DFT results

compound  space group  functional  result  expt.
scheelite-type BaMoO4  I41/a, No. 88  HSE06  theoretical least direct gap 5.59 eV  optical gap = 4.3 eV (scheelite, powder, solid-state synthesis at 900 C, crystallite size 154 nm, UV-Vis absorption)
MoO4Sc  Pbcn, No. 60  r2SCAN0  theoretical least direct gap 2.66 eV; density 5.01 g/cm³; energy above competing phases 28 meV/atom  -